With r2SCAN, we obtain for SrGeP2O8 [C2/m] (+1% uniaxial strain along [010]) a wavenumber of the lowest-lying optical phonon at the Brillouin zone centre (negative if imaginary) of 55.78 1/cm, an orientationally averaged electronic relative permittivity ε_r,∞ of 2.810 and a static refractive index n(0) averaged over directions of 1.676.